La₂ZnCrO₆ (P1̄) / r2SCAN+U / effective mass of holes in a direction inclined at 23° to [101̄] 4.1 m_0 / mh* (21° from b) 5.5 m_0 / effective mass of holes in a direction inclined at 2° to [11̄1] 12 m_0